r²SCAN+rVV10 run on calcium stannate (CaSnO3) (Pnma) finished: net spin moment = 0.00 μB/atom
r2SCAN run on Fe4GeAs3 (R3) (remark: the magnetic order is undecided) finished: net spin moment = 1.33 μB/atom
r²SCANh run on ZnBeO2 (I-42d) finished: net spin moment = 0.00 μB/atom
HSE06 run on monoclinic AlNbO4 (C2/m) finished: net spin moment = 0.00 μB/atom
r2SCAN run on ZrNb2C2 (Immm) finished: net spin moment = 0.00 μB/atom
r2SCAN run on GaCu2Y3 (P-3m1) finished: net spin moment = 0.00 μB/atom
r2SCAN run on Hf2TiCo2Si3 (Cmcm) (remark: the magnetic order is undecided) finished: net spin moment = 0.00 μB/atom
r2SCAN run on IrFe7 (Im-3m) finished: net spin moment = 2.49 μB/atom
r2SCAN run on Co3SmB2 (P6/mmm) (remark: 4f moments left out) finished: net spin moment = 0.00 μB/atom [measured: saturation moment per atom 0.0297 μB]
r2SCAN run on Ni3Ca2Si5 (Ibam) finished: net spin moment = 0.00 μB/atom
r2SCAN run on KZn2BO3Br2 (R32) finished: net spin moment = 0.00 μB/atom
r2SCAN run on Cu2CdSiSe2S2 (C2) finished: net spin moment = 0.00 μB/atom
optB86b-vdW run on PbTe2 (R-3m) finished: net spin moment = 0.00 μB/atom
r²SCAN+rVV10 run on ZnLiCsO2 (I-4m2) finished: net spin moment = 0.00 μB/atom
HSE06+D3 run on PbGe2I6 (R-3m) finished: net spin moment = 0.00 μB/atom
r2SCAN run on V2ZrH4 (I4_1/a) (remark: the magnetic order is undecided) finished: net spin moment = 0.00 μB/atom
HSE06 run on double perovskite Ba2MgWO6 (Fm-3m) finished: net spin moment = 0.00 μB/atom
r2SCAN run on W2VNb (Immm) finished: net spin moment = 0.00 μB/atom
r²SCAN+rVV10 run on anorthite (CAS2) (P-1) finished: net spin moment = 0.00 μB/atom
HSE06 run on CuAu-type copper gallium telluride finished: net spin moment = 0.00 μB/atom
r2SCAN run on Sc5P3 (P63/mcm) (remark: the magnetic order is undecided) finished: net spin moment = 0.00 μB/atom
vdW-DF-cx run on Y2N (R-3m) finished: net spin moment = 0.00 μB/atom
HSE06 run on Ag2CdSnTe4 (I-42m) finished: net spin moment = 0.00 μB/atom
r2SCAN run on PaInO4 (I4_1/amd) finished: net spin moment = 0.00 μB/atom